Simulation summary

At the Boltzmann equation in PET-MAD, on a structure that the potential relaxed and DFT didn't, with Y's mass set to 175 level, Y₄O₄S₃ [No. 38] (temperature: 300, mass of: Y, mass: 175.0) shows an average lattice thermal conductivity at 300 K from the Boltzmann transport equation (machine-learned potential, mass of one element changed) of 6.12 W m-1 K-1, a MLIP-BTE mean phonon thermal conductivity κph at 300 K with no isotopic disorder and the atomic mass of one element replaced of 6.14 W m-1 K-1, a mean relative phonon linewidth at 300 K (BTE, machine-learning potential, one element's mass changed) of 1.61 %, a relative coherence contribution to the lattice thermal conductivity at 300 K (BTE, machine-learned potential, mass of one element modified) of 4.18 %, a 4ph share of the total scattering rate of heat-carrying phonons at 300 K (phonon BTE with an ML potential, mass substitution on one element) of 5.9 % and a κ-weighted median phonon MFP at 300 K with mass substitution on one element (Boltzmann transport, ML force field) of 19.2 nm. According to Boltzmann equation in PET-MAD, on a structure that the potential relaxed and DFT didn't, with Al's mass set to 69.7, ordered Ga₀.₇₅Al₀.₂₅N [No. 121] (temperature: 300, mass of: Al, mass: 69.7) has an average lattice thermal conductivity at 300 K from the Boltzmann transport equation (machine-learned potential, mass of one element changed) of 186.04 W m-1 K-1, a κL along the highest-κL direction with one element's mass modified (BTE, MLIP, 300 K) of 191.66 W m-1 K-1, a phonon thermal conductivity κph in the lowest-κ direction at 300 K, from the Boltzmann equation with an ML potential and a modified mass for one element of 174.80 W m-1 K-1, a ratio of κph along the most conductive direction to that along the least conductive at 300 K with one element assigned a different mass (Boltzmann transport, ML force field) of 1.10, a MLIP-BTE mean phonon thermal conductivity κph at 300 K with no isotopic disorder and the atomic mass of one element replaced of 242.85 W m-1 K-1 and a mean relative phonon linewidth at 300 K (BTE, machine-learning potential, one element's mass changed) of 0.17 %. At the Boltzmann equation in PET-MAD, on a structure that the potential relaxed and DFT didn't, with Be's mass set to 24.3 level, Be₂GeO₄ [No. 148] (temperature: 300, mass of: Be, mass: 24.3) shows an average lattice thermal conductivity at 300 K from the Boltzmann transport equation (machine-learned potential, mass of one element changed) of 27.39 W m-1 K-1, a κL along the highest-κL direction with one element's mass modified (BTE, MLIP, 300 K) of 35.35 W m-1 K-1, a phonon thermal conductivity κph in the lowest-κ direction at 300 K, from the Boltzmann equation with an ML potential and a modified mass for one element of 23.41 W m-1 K-1, a ratio of κph along the most conductive direction to that along the least conductive at 300 K with one element assigned a different mass (Boltzmann transport, ML force field) of 1.51, a MLIP-BTE mean phonon thermal conductivity κph at 300 K with no isotopic disorder and the atomic mass of one element replaced of 28.13 W m-1 K-1 and a mean relative phonon linewidth at 300 K (BTE, machine-learning potential, one element's mass changed) of 0.55 %. According to Boltzmann equation in PET-MAD, on a structure that the potential relaxed and DFT didn't, with Pt's mass set to 118.7, CaPtO3 [Cmcm] (temperature: 300, mass of: Pt, mass: 118.7) has an average lattice thermal conductivity at 300 K from the Boltzmann transport equation (machine-learned potential, mass of one element changed) of 28.31 W m-1 K-1, a MLIP-BTE mean phonon thermal conductivity κph at 300 K with no isotopic disorder and the atomic mass of one element replaced of 28.81 W m-1 K-1, a mean relative phonon linewidth at 300 K (BTE, machine-learning potential, one element's mass changed) of 0.68 %, a relative coherence contribution to the lattice thermal conductivity at 300 K (BTE, machine-learned potential, mass of one element modified) of 0.98 %, a 4ph share of the total scattering rate of heat-carrying phonons at 300 K (phonon BTE with an ML potential, mass substitution on one element) of 5.4 % and a κ-weighted median phonon MFP at 300 K with mass substitution on one element (Boltzmann transport, ML force field) of 41.8 nm. At the Boltzmann equation in PET-MAD, on a structure that the potential relaxed and DFT didn't, with Ba's mass set to 87.6 level, KBaGeNbO₆ [No. 216] (temperature: 300, mass of: Ba, mass: 87.6) shows an average lattice thermal conductivity at 300 K from the Boltzmann transport equation (machine-learned potential, mass of one element changed) of 10.01 W m-1 K-1, a κL along the highest-κL direction with one element's mass modified (BTE, MLIP, 300 K) of 10.01 W m-1 K-1, a phonon thermal conductivity κph in the lowest-κ direction at 300 K, from the Boltzmann equation with an ML potential and a modified mass for one element of 10.01 W m-1 K-1, a ratio of κph along the most conductive direction to that along the least conductive at 300 K with one element assigned a different mass (Boltzmann transport, ML force field) of 1.00, a MLIP-BTE mean phonon thermal conductivity κph at 300 K with no isotopic disorder and the atomic mass of one element replaced of 10.11 W m-1 K-1 and a mean relative phonon linewidth at 300 K (BTE, machine-learning potential, one element's mass changed) of 1.80 %. According to Boltzmann equation in PET-OMat, on a structure that the potential relaxed and DFT didn't, with Hg's mass set to 112.4, Hg₂Ni₃TeO₈ [No. 212] (temperature: 300, mass of: Hg, mass: 112.4) (remark: without scattering by spins) has an average lattice thermal conductivity at 300 K from the Boltzmann transport equation (machine-learned potential, mass of one element changed) of 1.30 W m-1 K-1, a κL along the highest-κL direction with one element's mass modified (BTE, MLIP, 300 K) of 1.30 W m-1 K-1, a phonon thermal conductivity κph in the lowest-κ direction at 300 K, from the Boltzmann equation with an ML potential and a modified mass for one element of 1.30 W m-1 K-1, a ratio of κph along the most conductive direction to that along the least conductive at 300 K with one element assigned a different mass (Boltzmann transport, ML force field) of 1.00, a MLIP-BTE mean phonon thermal conductivity κph at 300 K with no isotopic disorder and the atomic mass of one element replaced of 1.31 W m-1 K-1 and a lattice thermal conductivity along the a axis at 300 K from the Boltzmann transport equation using a machine learning interatomic potential, with the mass of one element altered of 1.30 W m-1 K-1. According to Boltzmann equation in PET-MAD, on a structure that the potential relaxed and DFT didn't, with Ac's mass set to 144, LaAl₂AcO₆ [No. 225] (temperature: 300, grain: 20, mass of: Ac, mass: 144.0) has an average lattice thermal conductivity at 300 K from the Boltzmann transport equation (machine-learned potential, mass of one element changed) of 10.43 W m-1 K-1, a κL along the highest-κL direction with one element's mass modified (BTE, MLIP, 300 K) of 10.43 W m-1 K-1, a phonon thermal conductivity κph in the lowest-κ direction at 300 K, from the Boltzmann equation with an ML potential and a modified mass for one element of 10.43 W m-1 K-1, a ratio of κph along the most conductive direction to that along the least conductive at 300 K with one element assigned a different mass (Boltzmann transport, ML force field) of 1.00, a MLIP-BTE mean phonon thermal conductivity κph at 300 K with no isotopic disorder and the atomic mass of one element replaced of 10.73 W m-1 K-1 and a mean relative phonon linewidth at 300 K (BTE, machine-learning potential, one element's mass changed) of 1.90 %. According to Boltzmann equation in PET-MAD, on a structure that the potential relaxed and DFT didn't, with Zn's mass set to 24.3, Zn2GeO4 [Fd-3m] (temperature: 300, mass of: Zn, mass: 24.3) has an average lattice thermal conductivity at 300 K from the Boltzmann transport equation (machine-learned potential, mass of one element changed) of 14.20 W m-1 K-1, a κL along the highest-κL direction with one element's mass modified (BTE, MLIP, 300 K) of 14.20 W m-1 K-1, a phonon thermal conductivity κph in the lowest-κ direction at 300 K, from the Boltzmann equation with an ML potential and a modified mass for one element of 14.20 W m-1 K-1, a ratio of κph along the most conductive direction to that along the least conductive at 300 K with one element assigned a different mass (Boltzmann transport, ML force field) of 1.00, a MLIP-BTE mean phonon thermal conductivity κph at 300 K with no isotopic disorder and the atomic mass of one element replaced of 14.47 W m-1 K-1 and a mean relative phonon linewidth at 300 K (BTE, machine-learning potential, one element's mass changed) of 1.94 %. According to Boltzmann equation in PET-MAD, on a structure that the potential relaxed and DFT didn't, with Si's mass set to 72.6, TiTaIrPtSi₂ [No. 25] (temperature: 300, mass of: Si, mass: 72.6) has an average lattice thermal conductivity at 300 K from the Boltzmann transport equation (machine-learned potential, mass of one element changed) of 22.94 W m-1 K-1, a κL along the highest-κL direction with one element's mass modified (BTE, MLIP, 300 K) of 24.18 W m-1 K-1, a phonon thermal conductivity κph in the lowest-κ direction at 300 K, from the Boltzmann equation with an ML potential and a modified mass for one element of 20.75 W m-1 K-1, a ratio of κph along the most conductive direction to that along the least conductive at 300 K with one element assigned a different mass (Boltzmann transport, ML force field) of 1.17, a MLIP-BTE mean phonon thermal conductivity κph at 300 K with no isotopic disorder and the atomic mass of one element replaced of 23.36 W m-1 K-1 and a mean relative phonon linewidth at 300 K (BTE, machine-learning potential, one element's mass changed) of 0.29 %. According to Boltzmann equation in PET-MAD, on a structure that the potential relaxed and DFT didn't, with Cu's mass set to 197, CaCu2SnO4 [C2/m] (temperature: 300, mass of: Cu, mass: 197.0) has an average lattice thermal conductivity at 300 K from the Boltzmann transport equation (machine-learned potential, mass of one element changed) of 13.63 W m-1 K-1, a κL along the highest-κL direction with one element's mass modified (BTE, MLIP, 300 K) of 18.84 W m-1 K-1, a phonon thermal conductivity κph in the lowest-κ direction at 300 K, from the Boltzmann equation with an ML potential and a modified mass for one element of 8.97 W m-1 K-1, a ratio of κph along the most conductive direction to that along the least conductive at 300 K with one element assigned a different mass (Boltzmann transport, ML force field) of 2.10, a MLIP-BTE mean phonon thermal conductivity κph at 300 K with no isotopic disorder and the atomic mass of one element replaced of 14.14 W m-1 K-1 and a mean relative phonon linewidth at 300 K (BTE, machine-learning potential, one element's mass changed) of 1.60 %. At the Boltzmann equation in PET-OMat, on a structure that the potential relaxed and DFT didn't, with La's mass set to 209 level, LaMnGaO₅ [No. 55] (temperature: 300, mass of: La, mass: 209.0) shows an average lattice thermal conductivity at 300 K from the Boltzmann transport equation (machine-learned potential, mass of one element changed) of 8.34 W m-1 K-1, a MLIP-BTE mean phonon thermal conductivity κph at 300 K with no isotopic disorder and the atomic mass of one element replaced of 8.36 W m-1 K-1, a mean relative phonon linewidth at 300 K (BTE, machine-learning potential, one element's mass changed) of 1.55 %, a relative coherence contribution to the lattice thermal conductivity at 300 K (BTE, machine-learned potential, mass of one element modified) of 5.10 %, a 4ph share of the total scattering rate of heat-carrying phonons at 300 K (phonon BTE with an ML potential, mass substitution on one element) of 3.7 % and a κ-weighted median phonon MFP at 300 K with mass substitution on one element (Boltzmann transport, ML force field) of 60.1 nm. At the Boltzmann equation in PET-MAD, on a structure that the potential relaxed and DFT didn't, with Be's mass set to 65.4 level, BeGa₂GeN₄ [No. 82] (temperature: 300, mass of: Be, mass: 65.4) shows an average lattice thermal conductivity at 300 K from the Boltzmann transport equation (machine-learned potential, mass of one element changed) of 66.08 W m-1 K-1, a κL along the highest-κL direction with one element's mass modified (BTE, MLIP, 300 K) of 68.64 W m-1 K-1, a phonon thermal conductivity κph in the lowest-κ direction at 300 K, from the Boltzmann equation with an ML potential and a modified mass for one element of 60.95 W m-1 K-1, a ratio of κph along the most conductive direction to that along the least conductive at 300 K with one element assigned a different mass (Boltzmann transport, ML force field) of 1.13, a MLIP-BTE mean phonon thermal conductivity κph at 300 K with no isotopic disorder and the atomic mass of one element replaced of 71.02 W m-1 K-1 and a mean relative phonon linewidth at 300 K (BTE, machine-learning potential, one element's mass changed) of 0.39 %.